wurtzite GaN, P replacing N (PN), charge +1, spin 1/2, about C1 symmetry, nucleus: Ga with 4 N at 1.92 to 1.97 Å, 4.98 Å from the atom with the most spin by HSE06 hybrid DFT (remark: the isotropic part lacks core polarization) => ⁶⁹Ga A-tensor eigenvalue of least magnitude -17.3 MHz, intermediate-magnitude principal value of the ⁶⁹Ga hyperfine tensor -30.2 MHz, largest-magnitude principal value of the ⁶⁹Ga hyperfine tensor -31.5 MHz